First-principles data

Crystal  Space group  System  Functional  Average DOS within approximately ±0.2 eV of the Fermi level [states/eV per atom]
Sc4Co2Au(0001)  R-3m  14.2 Å film  WC  0.682